Calculated properties

r2SCAN gives an ultrathin sheet of Ta2Pt2S6TeSe a DOS near E_F (about ±0.4 eV) of 0.416 states/eV per atom.
optB88-vdW predicts that PtSTe [P3m1] has a DOS near E_F (about ±0.4 eV) of 0.247 states/eV per atom.
WC predicts that VTaNbC3 [P3m1] has a DOS near E_F (about ±0.4 eV) of 0.435 states/eV per atom.
PBEsol predicts that Mo substituting for Ti in TiNbAlC [P-3m1] (1 in 8) has a DOS near E_F (about ±0.4 eV) of 0.367 states/eV per atom.
PBEsol predicts that a neutral S_i center in lautite (CuAsS) [Pnma] (cell size N_atoms = 24) has a DOS near E_F (about ±0.4 eV) of 0.101 states/eV per atom.
PBEsol gives an Al_Ge center in W2MoGeSi5 [P1] (1 of 4 replaced) a DOS near E_F (about ±0.4 eV) of 0.164 states/eV per atom.
PBEsol gives a Cd_Al center (site 3 of 4) in W3Al5 [Pmmm] (dopant: Cd, 10%) a DOS near E_F (about ±0.4 eV) of 0.607 states/eV per atom.
PBE predicts that Ca2InN [Cmcm] has a DOS near E_F (about ±0.4 eV) of 0.281 states/eV per atom.